First-principles data

Within r2SCAN+rVV10, a t-phase (P42/nmc) ZrO2(100) capacitor with shorted top and bottom Pt(110) electrodes (8 cation monolayers, lattice of the polar phase, pc indices, fourfold axis in the plane, pointing along the polar phase's long axis, fcc Pt pseudomorphically strained to the film, abrupt interfaces, one domain) (remark: not checked against measurements) is found to have a lower principal misfit strain in the electrode fitted to the film (+ tensile, − compressive) of -5.3 % and a highest eigenvalue of the in-plane strain tensor of the electrode matched to the film (tension positive) of -3.6 %.
The recoil ejection of HCl from the surface of α-quartz SiO2(0001) with 9.7 geminal silanols per nm², then modified (added HCl: 4.2 per nm²) (kick along the outward normal to the group HCl as a whole, which has no covalent bonds to the surface and whose H lies 0.93 Å below the highest atom, 1.44 nm² cell at 0 K) was studied in PBEsol on r2SCAN geometries (remark: not checked against measurements), where its frozen-geometry removal energy E_rem of neutral HCl equals 0.32 eV.
Within rev-vdW-DF2, the reaction MoCl5* → MoCl4* + Cl* on Mo(321) precovered with 16.2 B per nm² (1.11 nm² cell) (remark: this method missed its lab check on clean surfaces' barriers; the search may have missed a lower arrangement of the layer; the clean surface was searched harder than the layer; the clean surface's value is doubtful) is found to have an ETS(covered) − ETS(clean), both relative to the gas phase of 2.99 eV.
Within rev-vdW-DF2, the reaction MoOBr4* → MoBr4* + O* on Si-terminated Mo5Si3(110) (remark: this method puts whole depositions too far uphill) is found to have a ΔE_rxn (species adsorbed separately) of -0.28 eV.
The band of the antisymmetric deformation of CH3 bonded to N (4 modes per cell) at the reacting site after the step SiMe3(NMe2) → SiMe3* + NMe2* on clean Cu(110) surface (computational cell 1.1 nm² in area) was studied in rev-vdW-DF2 (remark: not checked against measurements; the product may have lower forms), where its IR band intensity per simulation cell (electric field along the surface normal) equals 2.1 km/mol.
the product complex of the vapor-phase ligand redistribution SnHCl + AlH3 → SnH2 + AlH2Cl (singlet state) was studied in ωB97X-D3(BJ), where its tin–chlorine distance for the bond that the reaction cleaves equals 4.21 angstrom, its Sn-Cl MBO (bond broken on reaction) equals 0.00, its aluminum–hydrogen distance for the bond that the reaction cleaves equals 1.73 angstrom, its Al-H MBO (bond broken on reaction) equals 0.51, its Sn–H distance (bond formed in the reaction) equals 1.95 angstrom and its Mayer bond order of the Sn–H bond formed in the reaction equals 0.44.
The point defect Mn_{Al} in α-alumina (R-3c) (net spin moment: 3 μB for charge +1, 4 μB for charge 0) was studied in r2SCAN, where its mass-weighted displacement ΔQ between charge states +1 and 0 equals 1.39 amu^½ Å and its largest atomic displacement between the +1 and 0 charge states equals 0.14 angstrom.
Within r2SCAN, an O atom (bonded to 2 Ga and 1 Zn; 2.76 Å from the defect) at an O vacancy with one H 2.4 Å away (charge -1; as H on metal; the missing O was bonded to 3 Ga; the metals nearest to the vacant site are Ga at 1.4 Å, Zn at 2.0 Å, Ga at 2.3 Å, Zn at 3.0 Å and Ga at 3.2 Å) in amorphous phase of In-Ga-Zn-O with 1:2:1 cation stoichiometry (remark: such values missed their lab check; a learned potential made the glass; metals trap two of the electrons, and in HSE06 such forms are almost never as stable as charge +1) is found to have a NQCC C_Q for ¹⁷O of 5.18 MHz and a quadrupole asymmetry parameter η of 0.73.
Within r2SCAN with half a core hole, an O atom (neighbours Ga at 1.79 Å (which has 4 O), Ga at 1.81 Å (4 O)) in amorphous GaZnO_x (Ga/Zn = 5/1) (quenched sample no. 3, free of defects, convolved with a 1 eV broadening function, energies calibrated on the observed peak of ZnO) (remark: such values missed their lab check; a learned potential made the glass) is found to have a rising-edge energy at 0.25 Mb in the O K-edge absorption spectrum of 531.92 eV, an E_centroid (O K-edge XAS, 528–548 eV) of 538.60 eV, a location of the 1st of 2 maxima in the O K-edge absorption cross-section of 534.6 eV and an O K-edge NEXAFS peak energy (2nd peak out of 2) of 537.3 eV.
An O atom (in CHO2; bonded to C, and to Hf of the surface; one of 2 alike) of reacted HCOOH (split into CHO2 (on Hf) and H (on O)) on bare monoclinic HfO2(001) (coverage 0.95 per nm²) was studied in r2SCAN on r2SCAN+rVV10 geometries (remark: the surface is metastable, as it has a lower form; other products may be lower), where its Q_Bader of O (ground state) equals -1.25 e, its Bader charge of O with the core hole (hole charge included) equals -0.73 e, its adsorbate's uptake of Bader electrons in response to core ionisation (overstates the charge transfer) equals 0.27 and its spread of initial-state O 1s binding-energy shifts over like sites (maximum minus minimum) equals 0.22 eV.
Within TASK, an O vacancy–NH complex near the amorphous SiO2/amorphous InGaZnO4 interface (model 2) (1.3 Å deep in a-InGaZnO4, measured from interface 2) (remark: one site in one model; a metastable level in HSE06; the glass itself may hold the carrier; the passivant doesn't stay bonded at the defect; the defect moves or rebonds away from this site; a nearby site is lower; a lower state of another sort isn't counted; includes a wider rearrangement of the stack; an unsure charge correction; the same calculation in HSE06 missed its lab check) is found to have an Et − Ev (+4/+3), a-InGaZnO4 of 2.01 eV.
Within r2SCAN with HSE06 band edges, the point defect Co_{Al} in luzonite Ga0.75Al0.25As (P-43m) (atomically ordered alloy) (remark: this method missed its lab check) is found to have a most positive stable charge state of 0.00 e and a lowest stable charge state q of -1 e.
Within HSE06 on r2SCAN geometries, an O atom (bonded to 3 In; to 3 In and 1 Zn without the defect; 3.84 Å from the defect) at interstitial H (charge -1; as a hydroxyl; nearest metals In at 2.4 Å, In at 2.7 Å, In at 2.7 Å, In at 2.8 Å and Zn at 2.8 Å) in amorphous In-Zn oxide (In:Zn = 2:1) (remark: such values missed their lab check; a learned potential made the glass; the structure isn't a minimum in HSE06; it may ionize in a larger cell; metals trap two of the electrons, and in HSE06 such forms are almost never as stable as charge +1) is found to have a NQCC C_Q for ¹⁷O of -4.70 MHz.
An O atom (bonded to N of the surface) of reacted O3 (split into OH (with H from the slab, on Si), O (on Si) and O (on N)) on β-Si3N4(0001) with 6.0 Si-H and 6.0 NH per nm² (adsorbate coverage of 0.67 per nm²) was studied in HSE06 ΔSCF on r2SCAN+rVV10 geometries (remark: not checked against measurements; other products may be lower; less sure, as electrons probably drifted into a level that the hole pulls down), where its O 1s core-electron binding energy shift (ΔCEBE) relative to O bound to O in an isolated O3 molecule equals -4.54 eV.
Within PBE0-D3(BJ)/SMD//B3LYP-D4, Sn-O bond breaking by F⁻(aq) in SnO2 modeled as a SnF3-OSn(OH)3 cluster (3 addl. explicit H2O, 1 M etchant, alt. path (not lowest found), ligand association at the metal first) (remark: this method missed its lab check; the metal has fewer neighbors than in many solids, so may react far more easily than its film; the metal may hold too few waters; ωB97M-V's barriers on metals are below measured ones; forms with a further bridge, which can be much lower, were left out) is found to have a ΔG‡(25 °C, largest rise from reactants or any earlier minimum) of 86.9 kJ mol⁻¹.
gaseous W(CO)2(PH3) (name: dicarbonyl(phosphine)tungsten) was studied in binary-encounter-Bethe (BEB) theory on G0W0 levels//ωB97X-D3(BJ) (remark: not checked against measurements), where its Maxwellian electron-impact ionization rate coefficient at Te = 2 eV equals 2e-15 m³/s, its Maxwellian electron-impact ionization rate coefficient at Te = 3 eV equals 9.7e-15 m³/s, its Maxwellian electron-impact ionization rate coefficient at Te = 5 eV equals 4.3e-14 m³/s and its Maxwellian electron-impact ionization rate coefficient at Te = 10 eV equals 1.7e-13 m³/s.